Simulation summary

Q: What does HSE06 on r2SCAN geometries give for Si₃Ge (space group P-4m2) with substitutional P occupying 1.04% of the Si sublattice (3.8×10²⁰ atoms/cm³) (ordered alloy, neutral dopants in periodic images, 4 Si neighbours, cell of undoped host at r2SCAN, -42m, no SOC) (remark: this method missed its lab check; another form is close in energy, and other methods may prefer it)?
A: The c-axis optical effective mass of the undoped host at the same electron density in the rigid-band approximation is 0.350 m0 and the free-carrier optical mass for light polarized perpendicular to c (rigid-band host, equal electron concentration) is 0.470 m0.